First-principles data

phosphosilicate glass with one P to eight Si (modelled as Si32P4O74), reaction P-O + H2O → P-OH + H-O of one molecule with one P-O bond, at one 1.57 Å bond picked as typical, with the attacked P bonded to 4 O, and the leaving O to 1 P and 1 Si at an angle of 132° to the bond; PBE0-D3(BJ) on r²SCAN+rVV10 geometries (remark: the glass is a bond-switching model; the highest of 2 saddles; the H passes by way of another atom; a higher saddle may lie on the way); calculated HOMO–LUMO gap of the transition-state cell at Γ: 7.09 eV
hydrogenated amorphous silicon carbonitride (SiCN:H) with 39% H (modelled as Si36N22C28H54), reaction Si-N + CH3OH → Si-OCH3 + H-N of one molecule with one Si-N bond, at one 1.72 Å bond picked as typical, with the attacked Si bonded to 2 N and 2 C, and the leaving N to 3 Si at angles of 113° and 121° to the bond; PBE0-D3(BJ) on r²SCAN+rVV10 geometries (remark: the glass is a bond-switching model; the attacked bond doesn't fully break); calculated HOMO–LUMO gap of the transition-state cell at Γ: 5.48 eV; calculated supercell band gap at Γ in the product state: 5.38 eV